TM gives Ag3BiSe4 (Pc) (remark: doubtful: it includes the strain energy of another functional's geometry) a formation energy per atom of 0.08 eV atom⁻¹. rev-vdW-DF2 predicts that NiS2 (nickel disulfide) (P-3m1) has an electronic density of states near the Fermi level (within about 0.2 eV) of 0.464 states/eV per atom, a Fermi velocity averaged over the Fermi surface of 4.297 10⁵ m/s, a Voigt–Reuss–Hill shear modulus of 34.85 GPa, a Hill Young's modulus EH of 89.34 GPa, a single-crystal elastic constant C11 of 201.5 GPa and a single-crystal elastic constant C12 of 65.61 GPa. PET-OMat-S (machine-learned potential) predicts that In3Ga4Sb3As4 (R3m) has a formation energy per atom of -0.18 eV atom⁻¹. r2SCAN predicts that Sn3Zn3Se5Te (P3m1) has a formation energy per atom of -0.45 eV atom⁻¹. HSE06 predicts that YCuSn2S4 (P2/m) has a theoretical smallest valence-to-conduction band gap at the same k-point of 1.290 eV. LDA gives Mn3HgS4 (Pmm2) (on the lattice of Cd3HgS4) a maximum atom-resolved spin moment of 4.298 Bohr magnetons. LAK gives ScSbSe3 (P21/m) (+1.6% biaxial strain in the (001) plane, other dimensions held) a harmonic average of the effective mass of holes over crystal directions of 0.643 mₑ. r2SCAN predicts that Cs2SnCl4I2 (I4/mmm) has a formation energy per atom of -1.58 eV atom⁻¹. PBEsol gives NaAg2GeSi (I4mm) a formation energy per atom of 0.01 eV atom⁻¹. AM05 gives Mg4Pt3Al (P4/mmm) (remark: doubtful: it includes the strain energy of another functional's geometry) a formation energy per atom of -0.62 eV atom⁻¹. WC predicts that K3TeF (Pm-3m) has a harmonic average of the effective mass of holes over crystal directions of 0.674 mₑ. r2SCAN predicts that Rb4O8ICl3 (Imm2) has a longest center-to-vertex distance in the O coordination polyhedron of 1.869 Å.